First-principles data

* (101)-oriented alpha-cristobalite SiO₂ with 4.9 surface NH₂ sites per nm², band of the Si-N stretch of NH2 bonded to Si (mixed with the motion of the slab's own bonds; rock of NH2 bonded to Si; 2 modes per cell) at the reacting site before the step N-H* + HfCl4 → N-HfCl3* + HCl, slab model with a cell area of 1.6 nm²: DFT (PBEsol) (remark: such values missed their lab check in r2SCAN+rVV10; one of several forms of this termination) intensity-weighted band center in the harmonic approximation 873 cm⁻¹
* Si(001)-(2×1) slab with the remaining surface sites passivated by hydrogen, gain peak (mostly the symmetric stretch of H bonded to B and Si) in the infrared difference spectrum (after less before, reacting groups only, field normal to the surface, 20 cm-1 line width) of the step B2H6(g) → BH3* + BH3(g) (at the two atoms of one dimer (bare Si and bare Si)), slab model with a cell area of 2.4 nm²: r2SCAN+rVV10 (remark: the product may have lower forms) vibrational frequency in the harmonic approximation 1730 cm⁻¹